{"formula": "Li7Ti10Ni10Al11", "sg": "P-4m2", "xc": "r2SCAN meta-GGA", "formation energy per atom [eV/atom]": -0.48}
{"formula": "Cs2FeGaS4", "sg": "C2/m", "xc": "r2SCAN meta-GGA", "formation energy per atom [eV/atom]": -1.14}
{"formula": "Cs2 S3 Se2 Sn2", "sg": "#215", "xc": "r2SCAN+rVV10", "formation energy per atom [eV/atom]": -0.87}
{"formula": "Ca1 K3 O8 P2", "sg": "#12", "xc": "r2SCAN meta-GGA", "formation energy per atom [eV/atom]": -2.55}